DFT results

NbS4Se2Sn2 (C2/m), neutral Se vacancy, 27-atom cell; HSE06+D3(BJ); N(E) within ~0.4 eV of EF: 0.210 states/eV per atom
LaSTe2, neutral Te vacancy in a sheet, 32-atom cell; r2SCAN; N(E) within ~0.4 eV of EF: 0.156 states/eV per atom
PtNi2Sn4 (R-3m); HSE06; N(E) within ~0.4 eV of EF: 0.278 states/eV per atom
AlC3Ta4 MAX phase, Na-on-Ta substitution (3-fold site), 3.12% Na; HISS; N(E) within ~0.4 eV of EF: 0.219 states/eV per atom
InPd (P6/mmm), neutral He at an interstitial site, 36-atom cell; PBEsol; N(E) within ~0.4 eV of EF: 0.385 states/eV per atom
Al3Co3Ga (R-3m), In-on-Ga substitution, 1 in 4; PBEsol; N(E) within ~0.4 eV of EF: 0.545 states/eV per atom; spin polarization around the Fermi energy: 6.55 %; total spin magnetic moment of the cell: 2.837 μB; highest spin moment of any atom: 0.300 μB
AlCa2Rh3 (R-3m); SOGGA; N(E) within ~0.4 eV of EF: 0.701 states/eV per atom
Al6Cu3Mn (P3m1); r2SCAN; N(E) within ~0.4 eV of EF: 0.270 states/eV per atom; spin polarization around the Fermi energy: -23.34 %; highest spin moment of any atom: 2.511 μB
Hf4MoPd (P4/mmm), Ta-on-Hf substitution (next to 9 Hf, 1 Mo and 4 Pd), 1 in 16; PBEsol; N(E) within ~0.4 eV of EF: 1.091 states/eV per atom
Ag5Pt3 (R-3m), neutral H at an interstitial site, 32-atom cell; vdW-DF2; N(E) within ~0.4 eV of EF: 0.383 states/eV per atom
Sn2Ta (I4/mcm); HSEsol; N(E) within ~0.4 eV of EF: 0.465 states/eV per atom
Ca2Pt4Si3Sn (P-4m2), neutral Ca vacancy, 30-atom cell; r2SCAN; N(E) within ~0.4 eV of EF: 0.433 states/eV per atom